Computed values

Compound & System & Method & Remark & Result \\
\hline
otherwise clean GaAs(001)-β2(2×4) surface & reaction H2(g) + CH3* → H* + CH4(g) (exchange with a surface group; the molecule's H atom bonds to the surface group's C atom, and the rest of the molecule stays on the surface) at a surface Ga atom at the trench's edge, neighbouring As capped by H, 2.55 nm² simulation cell & transition-state theory on r2SCAN+rVV10 & not checked against measurements & log10 r (r in s⁻¹ per free site), from the gas phase at 1 Torr and 400 °C -7.0; log10 r (r in s⁻¹ per free site), from the gas phase at 1 Torr and 550 °C -5.1; log10 r (r in s⁻¹ per free site), from the gas phase at 1 Torr and 700 °C -3.8 \\
amorphous SiO2 with 4.1 OH per nm² & reaction (O)2Zr(NMe2)2* + H2O → (O)2Zr(NMe2)(OH)* + HNMe2 (co-reactant's ligand exchange; following O-H* + Zr(NMe2)4 → O-Zr(NMe2)3* + HNMe2 and then O-H* + O-Zr(NMe2)3* → (O)2Zr(NMe2)2* + HNMe2; the grafted Zr is bonded to two O and one OH of the surface), 1.45 nm² cell & transition-state theory on HSE06-D3(BJ)//r2SCAN+rVV10 with a ωB97M-V cluster correction & r2SCAN+rVV10 missed its lab check on barriers; a barrierless path may exist; one patch of a glass that a learned potential made & log10 of the barrier-crossing rate in s⁻¹ per vacant site from the gas phase at 400 °C and 1 Torr 4.9; log10 of the rate constant (s⁻¹) for reaction from the adsorbed state at 100 °C 8.7; log10 of the rate constant (s⁻¹) for reaction from the adsorbed state at 200 °C 9.6; log10 of the rate constant (s⁻¹) for reaction from the adsorbed state at 300 °C 10.1; log10 of the rate constant (s⁻¹) for reaction from the adsorbed state at 400 °C 10.5 \\
otherwise clean InN(11-20) & reaction H2(g) + C2H5* → H* + C2H6(g) (exchange with a surface group; the molecule's H atom bonds to the surface group's C atom, and the rest of the molecule stays on the surface) at a surface In atom, a neighbouring N bears H, 1.40 nm² cell & transition-state theory on HSE06-D3(BJ)//r2SCAN+rVV10 & not checked against measurements & log10 r (r in s⁻¹ per free site), from the gas phase at 1 Torr and 400 °C -6.9; log10 r (r in s⁻¹ per free site), from the gas phase at 1 Torr and 550 °C -5.1; log10 r (r in s⁻¹ per free site), from the gas phase at 1 Torr and 700 °C -3.7 \\
α-Al$_{2}$O$_{3}$(0001) slab with a fluorinated surface holding 15.3 F per nm² & ligand transfer F* + SiCl4 → Cl* + SiFCl3, which hands Cl to a top Al atom (originally bonded to 3 O and 3 F; already with 2 Cl in place of as many F), 1.37 nm² supercell & transition-state theory on ωB97M-V//r2SCAN+rVV10 & r2SCAN+rVV10 missed its lab check on barriers; a higher saddle may lie on the way; a lower path may exist; a surface atom is also pulled from its site & log10 r (r in s⁻¹ per free site) from the gas phase at 1 Torr, 150 °C -26.1; log10 r (r in s⁻¹ per free site) from the gas phase at 1 Torr, 250 °C -20.5; log10 r (r in s⁻¹ per free site) from the gas phase at 1 Torr, 350 °C -16.7; log10 of the rate constant (s⁻¹) from the adsorbed state at 150 °C -19.1; log10 of the rate constant (s⁻¹) from the adsorbed state at 250 °C -12.9; log10 of the rate constant (s⁻¹) from the adsorbed state at 350 °C -8.6 \\